Simulation summary

rock-salt AgCl (Fm-3m), Zn substituting for Ag, 1 in 16 / PBE (remark: doubtful: it includes the strain energy of another functional's geometry) / substitution energy 0.06 eV
cubic Rb2SiF6 (Fm-3m, No. 225), Cl_{F} defect, 1 in 24 / r2SCAN / change in volume per atom 3.385 %